With r2SCAN+D3(BJ), we obtain for HfSbS4 (space group C2/m) a formation energy of -1.06 eV/atom.
With rVV10, we obtain for C₂H₈ClNOSi (space group P1̄) a formation energy of -0.35 eV/atom.
Calculations on Cs2PdF3Br (space group Amm2) with PET-MAD-S 1.6 (machine-learned potential) yield a formation energy of -2.18 eV/atom.
With PET-OMAD-S (machine-learned potential), we obtain for Nb3VAu2 (space group C2/m) a formation energy of -0.08 eV/atom.
Calculations on K₂MgGeS₄ (space group I4̄2m) with r2SCAN meta-GGA yield a formation energy of -1.25 eV/atom.
With MACE-MPA-0 (machine-learned potential), we obtain for Zn3MgS4 (space group Cmmm) a formation energy of -0.73 eV/atom.
Calculations on CuCPS (space group R3m) with DFT (PBEsol) yield a formation energy of 0.58 eV/atom.
Calculations on Ga₅Al₂P₅Sb₂ (space group R3m) with vdW-DF-cx (remark: doubtful: it includes the strain energy of another functional's geometry) yield a formation energy of -0.28 eV/atom.
Calculations on MgSc₂N (space group P6₃/mmc) with vdW-DF (remark: doubtful: it includes the strain energy of another functional's geometry) yield a formation energy of -1.08 eV/atom.
With DFT-LDA, we obtain for Cu₂HgSnTe₄ (space group I4̄) a formation energy of -0.11 eV/atom.
With r2SCAN meta-GGA, we obtain for Al₅N₂PAs₂ (space group R3m) (R3m order with 30% unlike pairs) a formation energy of -0.65 eV/atom.
Calculations on Ta₄NbSe₁₀ (space group Cm) with r2SCAN+D3(BJ) yield a formation energy of -0.94 eV/atom.
With BEEF-vdW, we obtain for MoMn₃Te₈ (space group R3̄m) (remark: doubtful: it includes the strain energy of another functional's geometry) a formation energy of -0.14 eV/atom.
Calculations on Ba₂Zn₂In (space group C2/c) with r2SCAN+SOC (remark: doubtful: it includes the strain energy of another functional's geometry) yield a formation energy of -0.33 eV/atom.
Calculations on Ti4In2Sn5Ge (space group Cm) with AM05 (remark: doubtful: it includes the strain energy of another functional's geometry) yield a formation energy of -0.24 eV/atom.
With SevenNet-0+D3(BJ) (machine-learned potential), we obtain for In₃PAs₂ (space group I4̄m2) a formation energy of -0.17 eV/atom.
Calculations on NbMnSe₅ (space group P2₁/m) with rVV10 (remark: not the ground state) yield a formation energy of -0.53 eV/atom.
With r2SCAN meta-GGA, we obtain for Hg₃Zn₄Te₇ (space group R3m) (R3m order with 29% unlike pairs) a formation energy of -0.38 eV/atom.
With SevenNet-0 (machine-learned potential), we obtain for V₃CoN₂ (space group P6₃/mmc) a formation energy of -0.78 eV/atom.
With r2SCAN meta-GGA, we obtain for LiLa₂NbO₆ (space group R3) (remark: doubtful) a formation energy of -3.37 eV/atom.
Calculations on HfZrPtCo (space group F4̄3m) with r2SCAN+rVV10 yield a formation energy of -0.65 eV/atom.
With r2SCAN meta-GGA, we obtain for Cs₃TlF₆ (space group I4/mmm) a formation energy of -2.60 eV/atom.
With r2SCAN meta-GGA, we obtain for Sb₂STe₂ (space group Cm) (remark: doubtful: it includes the strain energy of another functional's geometry) a formation energy of -0.12 eV/atom.
With PET-OMat-S (machine-learned potential), we obtain for VMo₈ (space group I4/mmm) a formation energy of -0.05 eV/atom.
Calculations on Zr6IrBiSb (space group P-62m) with DFT (PBEsol) yield a formation energy of -0.64 eV/atom.
Calculations on ZnSi₂O₅ (space group C2/c) with GAM (remark: doubtful: it includes the strain energy of another functional's geometry) yield a formation energy of -2.11 eV/atom.
Calculations on TiMoGe₄ (space group F222) with SevenNet-l3i5 (machine-learned potential) yield a formation energy of -0.31 eV/atom.
With DFT (PBEsol), we obtain for CuAgBiO₃ (space group Pc) a formation energy of -0.65 eV/atom.
With optPBE-vdW, we obtain for ScGe₂InTe₅ (space group P3m1) a formation energy of -0.44 eV/atom.
With HSE06 hybrid DFT, we obtain for Ba₂Al₂O₅ (space group Immm) a formation energy of -2.78 eV/atom.
Calculations on ZrGeO₄ (space group C2/m) with SevenNet-0+D3(BJ) (machine-learned potential) yield a formation energy of -2.50 eV/atom.
Calculations on Pt₂Ni₃AgAl₆ (space group Amm2) with MS-B86bl (remark: doubtful: it includes the strain energy of another functional's geometry) yield a formation energy of -0.69 eV/atom.